Calculated properties

[PBEsol] In₂AlGaP₃As [Cm], (010) biaxial strain, ε = -0.5%: energy difference ΔE with respect to the unstrained lattice = 0.526 meV atom⁻¹, mean in-plane stress σ_∥ (positive = tensile) = -0.725 GPa